DFT results

With r2SCAN+rVV10, we obtain for octafluorocyclobutane adsorbed on Ru(0001), with a quarter layer of O in hcp hollows (2×2) (molecular adsorbate, areal density 0.99 nm⁻²) a net QTAIM charge of the adsorbate of -0.05 e and a Φ(with adsorbate) − Φ(without adsorbate) of -0.31 eV.